First-principles data

compound; symmetry; method; remark; mean altermagnetic splitting in HSE06 [eV]
monoclinic RbRu₂O₅(OH); #8; a study of an altermagnet's splitting in HSE06 (with r²SCAN+rVV10's k-mesh correction); -; 0.102
tetragonal MgMn₄Se₅; #82; a study of an altermagnet's splitting in HSE06 (with r²SCAN's k-mesh correction); from a coarse k-mesh; 0.058
monoclinic RbCoO₂; #14; a study of an altermagnet's splitting in HSE06 (with r²SCAN+U's k-mesh correction); from a coarse k-mesh; 0.020
monoclinic MnFeSiN₃; #5; a study of an altermagnet's splitting in HSE06 (with r²SCAN's k-mesh correction); from a coarse k-mesh; 0.065
Fe2UO6; P42/mnm; a test of r²SCAN+U's magnetic order (no splitting calculated); -; 0.000
trigonal Al₂MoF₉; #164; a test of r²SCAN+U's magnetic order (no splitting calculated); -; 0.000
orthorhombic Cr₂ClF₅; #31; a study of an altermagnet's splitting in HSE06 (with r²SCAN+U's k-mesh correction); -; 0.014
monoclinic CoFeO(PO₄); #15; a study of an altermagnet's splitting in HSE06 (with r²SCAN+U's k-mesh correction); from a coarse k-mesh; 0.096